Calculated properties

Compound; Symmetry; Theory; Magnetic moment [μ_B/atom]
Co2ZnGa4Ge; Cmm2; r2SCAN+rVV10; 0.00
ordered In0.5Al0.5Se; I4/mcm; r2SCAN+rVV10; 0.00